First-principles data

| crystal | system | theory | remark | result |
|---|---|---|---|---|
| neutral He atom interacting with a second neutral He atom in vacuum | lowest state found, E(AB) − E(A) − E(B) | scalar-relativistic Hartree-Fock | the same calculation in r2SCAN missed its lab check on noble gases' repulsion below 80 eV | two-body interaction energy at 1.2 Å separation 1.851 eV; two-body interaction energy at 1.3 Å separation 1.227 eV; two-body interaction energy at 1.4 Å separation 0.810 eV; two-body interaction energy at 1.5 Å separation 0.533 eV; two-body interaction energy at 1.6 Å separation 0.349 eV; two-body interaction energy at 1.8 Å separation 0.148 eV |
| isolated neutral W–Bi diatomic system | lowest state found, E(AB) − E(A) − E(B) | scalar-relativistic ωB97M-V | not checked against measurements; lacks spin-orbit coupling, which matters here | two-body interaction energy at 2 Å separation 2.950 eV; two-body interaction energy at 2.2 Å separation -0.606 eV; two-body interaction energy at 2.4 Å separation -1.870 eV |